Simulation summary

r2SCAN predicts that the (110) face of cubic Ba2LuOsO6 (Fm-3m, No. 225) has a surface energy σ of 1.60 J m-2.